{"formula": "Y2Ti2O7(100)/Ag2BaSnS4(001) stack", "xc": "r2SCAN+rVV10 with HSE06 band edges", "VBO (film − the substrate) [eV]": -2.21, "CBO (film − the substrate) [eV]": 0.968}
{"formula": "AuPd7As2", "sg": "I4/mmm", "xc": "DFT (r2SCAN)", "density [g/cm³]": 11.17, "energy relative to competing phases [meV atom⁻¹]": 29, "E_coh [eV per atom]": 4.07, "N(EF) [per eV per atom]": 0.51}
{"formula": "In0.9375Al0.0625As0.875Sb0.125/In0.3125Al0.6875As0.5625Sb0.4375, (001) orientation, at the in-plane lattice constant of GaSb", "xc": "HSE06 + spin-orbit coupling", "CBO (second layer − the first layer) [eV]": 0.942, "VBO (first layer − the second layer) [eV]": -0.00640, "calculated Eg(first layer) [eV]": 0.250, "calculated Eg(second layer) [eV]": 1.19}
{"formula": "NiAs(10-10) on a NbSe3(10-1) substrate", "xc": "r2SCAN+rVV10", "W_sep [J/m2]": 0.425, "shortest nearest-neighbour distance across the interface [Å]": 2.46, "V_CPD [eV]": 0.390}
{"formula": "GaNi16La2", "sg": "R3m", "xc": "DFT (r2SCAN)", "heat of formation [eV per atom]": -0.17}
{"formula": "CsHgF3(110)/GaAs(110) stack", "xc": "r2SCAN+rVV10 with HSE06 band edges", "VBO (film − the substrate) [eV]": -2.37, "CBO (film − the substrate) [eV]": -1.35}
{"formula": "Bi on AlGaAs2(001)", "xc": "r2SCAN with HSE06 band edges", "remark": "this method failed a lab check: a barrier's change between two contacts on one III–V crystal; this method failed a lab check: a barrier's change between two nitrides or other such compounds on Si or Ge", "Schottky barrier to the conduction band [eV]": 0.756, "Schottky barrier to the valence band [eV]": 0.984}
{"formula": "Nb5Se4(100) on a CoSi(110) substrate", "xc": "r2SCAN+rVV10", "W_sep [J/m2]": 1.09, "shortest nearest-neighbour distance across the interface [Å]": 2.35, "V_CPD [eV]": -1.04}